rhombohedral LaAlO3 (R-3c), Ga substituting for Al, 1 in 8 | DFT (PBEsol) | substitutional energy: 3.3 eV
PtGeTe (P2_13, #198) | r2SCAN meta-GGA | atomic volume: 21 Å3/atom
Cs6Ag3AuI2 (C2, #5) | DFT (PBEsol) (remark: doubtful) | orientationally averaged effective hole mass (harmonic average): 0.963 m_e
ordered Zr0.5Ti0.5GeO4 (Cm, #8), neutral H_i center, pure-element reservoirs, 36-atom supercell | DFT-LDA (remark: doubtful: it includes the strain energy of another functional's geometry) | ΔEf: 0.6 eV
Ni3CuSn3(010) slab (Cm, #8), film thickness 10.1 Å | DFT (PBEsol) | D(E) averaged from about 0.2 eV below to about 0.2 eV above EF: 0.687 states/eV per atom
AuAg3 (I4/mmm), neutral Ag vacancy (site 1 of 2), 32-atom cell | r2SCAN meta-GGA | avg. 1NN radial relaxation around the defect (+ outward, − inward): -0.041 Å | displacement d_max of the most displaced host atom: 0.056 Å
Mg5Sc3 (Cmmm, #65), Nb_Sc center (14-fold site), 1-in-12 replacement | r2SCAN+rVV10 | D(E) averaged from about 0.4 eV below to about 0.4 eV above EF: 0.772 states/eV per atom
Ta3NbV (C2/m, #12) | HSE06 hybrid DFT (remark: doubtful: it includes the strain energy of another functional's geometry) | E_f: 0.0 eV atom⁻¹